DFT results

| Crystal | System | Method | Remark | Result |
|---|---|---|---|---|
| dissociation step CH<sub>3</sub>NCH(a) → CH<sub>3</sub>N(a) + CH(a) on the Si-terminated (10-11) slab of hexagonal MoSi<sub>2</sub> | - | r2SCAN+rVV10//rev-vdW-DF2 | not checked against measurements | reaction energy with each species adsorbed separately -0.42 eV |
| the reaction AlH(CH3)2* + Ti(CH3)Cl3* → AlH(CH3)2Cl* + Ti(CH3)Cl2* on Al-terminated γ-TiAl(110) | - | RPBE//rev-vdW-DF2 | this method puts whole depositions too far uphill; a bond is so stretched that an adsorbate may be little more than its pieces; may include the slab's own magnetism | reaction energy with each species adsorbed separately 0.29 eV |
| Me-amd* + N<sub>2</sub>H<sub>4</sub>* → HMe-amd* + NH<sub>2</sub>NH* on the Ru(10-15) surface | HMe-amd: N,N'-dimethylacetamidine, Me-amd: N,N'-dimethylacetamidinate | rev-vdW-DF2 | not checked against measurements | reaction energy with each species adsorbed separately -0.16 eV |
| hydroxylated monoclinic ZrO2(-111), with 4.5 bridging OH per nm² | reaction Ru(tmm)(CO)3 → RuC7H6O3* (in which its C bonds to the surface's O; Ru(tmm)(CO)3 = tricarbonyl(trimethylenemethane)ruthenium), 1.33 nm² cell | ωB97M-V//r2SCAN+rVV10 | not checked against measurements | reaction energy before product desorption, relative to the separated reactants, with the surface annealed -0.53 eV |
| wurtzite CoO(0001) with 5.7 bridging OH per nm² (a model of native cobalt oxide) | reaction O-H* + Ru(EtCp)2 → O-Ru(EtCp)* + EtCpH (Ru(EtCp)2 = bis(ethylcyclopentadienyl)ruthenium) at a full inhibitor layer of acetylacetone (enol) (bound by Hacac + OH* → C5H7O2* + H2O; 2.8 per nm²), less one molecule per cell,, supercell area of 1.40 nm² | optB88-vdW//r2SCAN+rVV10 | not checked against measurements; other bonds change too; this method nearly closes the oxide's gap | reaction energy with the products still adsorbed, referenced to the separated reactants 0.80 eV; ΔE<sub>r</sub> for non-interacting reactants going to non-interacting products 1.83 eV |
| CHCHCHCHC* fragmentation step giving CHCHCHC* + CH* on a RhAl(110) slab with an Al/Rh mixed termination | - | RPBE//rev-vdW-DF2 | not checked against measurements | reaction energy with each species adsorbed separately 0.81 eV |
| hydrogenated amorphous silicon carbonitride (SiCN:H) with 39% H (modelled as Si36N22C28H54) | reaction Si-N + H2 → Si-H + H-N of one molecule with one Si-N bond, lowest found in a search over such bonds | r2SCAN+rVV10 | this method missed its lab check on reaction energies; the glass is a bond-switching model | energy of the product minus that of the free molecule plus the empty glass -0.79 eV |
| amorphous Ta2O5 with 4.7 OH per nm² | reaction O-H* + AlMe2Cl → O-AlMeCl* + CH4 (first ligand exchange), 1.27 nm² cell | ωB97M-V//r2SCAN+rVV10 | not checked against measurements; one patch of a glass that a learned potential made | energy change on going from the separated reactants to the separated products -2.97 eV; reaction energy at the most stable site found, from separated reactants to separated products -3.40 eV; reaction energy from separated reactants to adsorbed products, before desorption -2.27 eV |
| β-Si<sub>3</sub>N<sub>4</sub>(0001) with OH and NH coverages of 6.0 and 6.0 nm⁻² | etch step (*N)2(*NH)Si(OH) + HF(g) + HF(g) → (*N)2(*NH)SiF + HF(g) + H2O(g) (HF replacing OH, with a second HF as the proton's relay), in-plane cell area of 1.50 nm² | rev-vdW-DF2//r2SCAN+rVV10 | not checked against measurements; the surface is metastable, as it has a lower form | ΣE(isolated products) − ΣE(isolated reactants) -0.28 eV |
| Mo(110) with 0.9 Br/nm² on the terrace | etch step *MoBr2 + *Br → MoBr3(g) (the Mo is an adatom, and takes Br from the terrace), cell area 1.12 nm² | r2SCAN+rVV10 | not checked against measurements; other bonds change too | reaction energy to the adsorbed products, before desorption 0.59 eV |
| Si0.5Ge0.5(100)-(2×1), with one Cl on each dimer atom | reaction Cl* + Ge2H6 → H* + GeH2(GeH3)Cl, 1.22 nm² cell | HSE06-D3(BJ)//r2SCAN+rVV10 | not checked against measurements; one random arrangement of the alloy | reaction energy with the products still adsorbed, referenced to the separated reactants -0.08 eV; ΔE<sub>r</sub> for non-interacting reactants going to non-interacting products 0.25 eV; byproduct desorption energy, E<sub>des</sub> 0.34 eV |
| reaction Al(Cp)* → Al* + (Cp)* on Al/Ni-terminated NiAl(110) | - | rev-vdW-DF2 | this method puts whole depositions too far uphill | reaction energy with each species adsorbed separately 1.19 eV |
| amorphous MoO<sub>3</sub> with 4.1 OH/nm² (model of the native oxide on Mo) | reaction OH* + BuSH → SBu* + H2O (BuSH = butanethiol), supercell area of 1.46 nm² | r2SCAN+rVV10 | not checked against measurements; one patch of a glass that a learned potential made | reaction energy with the products still adsorbed, referenced to the separated reactants -0.04 eV; ΔE<sub>r</sub> for non-interacting reactants going to non-interacting products 1.15 eV; energy of the separated products relative to the separated reactants, with surface annealing 0.98 eV; byproduct desorption energy, E<sub>des</sub> 1.19 eV |
| reaction Sc(MeCp)2* → Sc(MeCp)* + (MeCp)* on Al/Sc-terminated Al3Sc(111) | - | r2SCAN+rVV10//rev-vdW-DF2 | this method puts whole depositions too far uphill | reaction energy with each species adsorbed separately -0.10 eV |
| reaction Co(CO)* → Co* + CO* on Co/Si-terminated CoSi(100) precovered with 13.7 Si per nm² | A = 1.17 nm² | r2SCAN+rVV10//rev-vdW-DF2 | this method puts whole depositions too far uphill; an adsorbed state may be short-lived; the slab's lower magnetic state isn't used | reaction energy with each species adsorbed separately 1.45 eV |
| Si(111) with one H on each top Si atom | etch step (*Si)2SiF2 + H2O2(g) → (*Si)SiF2(OH) + *Si(OH) (H2O2 breaking the Si-Si back bond; once the site has reacted with 1 HF), cell area 1.15 nm² | HSE06-D3(BJ)//r2SCAN+rVV10 | not checked against measurements | reaction energy relative to the separated reactants -4.56 eV |
| dissociation of adsorbed TiBr<sub>4</sub> into adsorbed TiBr<sub>3</sub> and Br on Si/Ti-terminated C54 TiSi<sub>2</sub>(131) (a < b < c setting) | - | optB88-vdW//rev-vdW-DF2 | this method puts whole depositions too far uphill | reaction energy with each species adsorbed separately -0.96 eV |
| reaction [CH3][N]1[Si]2[N]([CH3])[C]12[CH3]* → cyclo[C(CH3)(NCH3)N(CH3)Si]* on Ir(111) | - | r2SCAN+rVV10//rev-vdW-DF2 | not checked against measurements | reaction energy with each species adsorbed separately 0.39 eV |
| clean (111) facet of Cu | reaction Ta(NMe2)5 → Ta(NMe2)4* + NMe2* (Ta(NMe2)5 = pentakis(dimethylamido)tantalum) at a full inhibitor layer of butanethiol (bound by BuSH → C4H9S* + ½ H2; 6.1 per nm²), supercell area of 1.48 nm² | r2SCAN+rVV10 | not checked against measurements; a product has no bond to the surface, and might desorb; a surface atom is drawn up, over an unknown barrier | reaction energy with the products still adsorbed, referenced to the separated reactants 2.50 eV |
| the reaction C2* → 2 C* on Ni-terminated δ-Ni2Si(100) (axes b < a < c) | - | rev-vdW-DF2 | not checked against measurements | reaction energy with each species adsorbed separately 1.12 eV |
| cyclo[CH(SiI<sub>3</sub>)CHCHCHCH]* → cyclo[CH(SiI<sub>2</sub>)CHCHCHCH]* + I* on Si-terminated IrSi(011) (b < a < c) | - | rev-vdW-DF2 | not checked against measurements | reaction energy with each species adsorbed separately -2.18 eV |
| the reaction Rh(acac)(cod)* + O* → Rh(CH3C(O)CHC(CH2)O)(cod)* + OH* on Rh(111) | acac: acetylacetonate, cod: 1,5-cyclooctadiene | RPBE//rev-vdW-DF2 | this method puts whole depositions too far uphill | reaction energy with each species adsorbed separately 0.12 eV |
| CH<sub>2</sub>C(C)CH(ads) → CH<sub>2</sub>CC(ads) + CH(ads) on ε-TaN(10-11) (N termination) | - | rev-vdW-DF2 | not checked against measurements | reaction energy with each species adsorbed separately -1.29 eV |
| SiOCH, modeled as methylated amorphous SiO<sub>2</sub> with 2.8 Si-CH<sub>3</sub> and 1.4 OH per nm² | reaction [C4H11O3Si]* + Ru(tmm)(CO)3 → [C4H11O3Si]Ru(tmm)(CO)2* + CO (Ru(tmm)(CO)3 = tricarbonyl(trimethylenemethane)ruthenium) at a full inhibitor layer of butyltrihydroxysilane (bound by Si(nBu)(OH)3 → SiC4H11O3* + H*; 2.8 per nm²), supercell area of 1.45 nm² | r2SCAN+rVV10 | not checked against measurements; one patch of a glass that a learned potential made; the slab may have a lower form | reaction energy with the products still adsorbed, referenced to the separated reactants 0.84 eV; ΔE<sub>r</sub> for non-interacting reactants going to non-interacting products 0.98 eV |